Within ωB97M-V//ωB97X-D3(BJ), the AsCl(NCO) + Cl channel of gas-phase AsCl$_{2}$(NCO) dissociation (remark: not checked against measurements) is found to have a bond dissociation energy D_0 of 3.18 eV.

Within ωB97M-V//ωB97X-D3(BJ), the gas-phase dissociation Al(tBu)2 → Al(tBu) + tBu (remark: not checked against measurements) is found to have a bond dissociation energy D_0 of 1.23 eV.